{"formula": "Ir2Co2NiAl5", "sg": "C2/m", "xc": "PET-OMat-S (machine-learned potential)", "bulk elastic modulus [GPa]": 186}
{"formula": "ordered Mg0.4Cd0.6Se", "sg": "I-4m2", "xc": "CHGNet 0.3.0 (machine-learned potential)", "arithmetic mean of the Voigt and Reuss shear moduli [GPa]": 7.19, "E_Hill [GPa]": 20.56, "elastic constant C11 [GPa]": 57.83, "elastic constant C12 [GPa]": 39.45, "elastic constant C13 [GPa]": 45.63, "elastic constant C33 [GPa]": 57.68}
{"formula": "Mg2Mn2S3Te", "sg": "Cm", "case": "spins parallel", "xc": "LDA+U", "maximum local spin moment [μ_B]": 4.291}
{"formula": "C2H6ISb", "sg": "Pbca", "xc": "r2SCAN+D3(BJ)-ATM", "formation energy per atom [eV per atom]": -0.20}